DFT results

Q: What does r2SCAN+U give for RbWO(P2O7) (P21/c, no. 14)?
A: The effective mass m_n* for electrons 16° away from the a axis is 6.5 mₑ, the conduction-band effective mass along b is 18 mₑ and the conduction-band effective mass at 16° from the normal to the (001) plane is 23 mₑ.

Task: estimate the r2SCAN+rVV10 result for RbGeNbS5 (P-1, no. 2).
Answer: effective mass m_n* for electrons 4° away from the a axis 0.21 mₑ and effective electron mass at 17° to the b* axis 1.4 mₑ

Q: What does r2SCAN+rVV10 give for Rb3LiPa3S8 (R-3m, no. 166)?
A: The conduction-band effective mass parallel to the ab plane is 19 mₑ and the conduction-band effective mass along c is 38 mₑ.

Task: estimate the r²SCAN result for RbSc5S8 (C2/m).
Answer: conduction-band effective mass along b 0.80 mₑ, effective mass m_n* for electrons 2° away from the a axis 1.4 mₑ and conduction-band effective mass at 2° from the normal to the (001) plane 4.3 mₑ